Computed values

At the r2SCAN ΔSCF on r2SCAN+rVV10 geometries level, a C atom (bonded to O and 2 C) of intact adsorbed acetone on bare Ir(111) surface (adsorbed at a surface density of 0.98 × 10¹⁴ per cm²) (remark: not checked against measurements) shows a core-level C 1s binding-energy shift (relative to C bonded to O and 2 C in gaseous acetone, after adding the adsorbate-free surface's work function) of -2.17 eV, an initial-state part of the C 1s shift (relative to C bonded to O and 2 C in gaseous acetone, after adding the adsorbate-free surface's work function) of 2.22 eV and a final-state (screening) part of the C 1s shift (relative to C bonded to O and 2 C in gaseous acetone, after adding the adsorbate-free surface's work function) of -4.39 eV. At the ωB97M-V//ωB97X-D3(BJ) level, the gas-phase dissociation BMeEt⁺ → BEt + CH3⁺ (remark: not checked against measurements) shows a ΔE of dissociation at 0 K of 7.11 eV.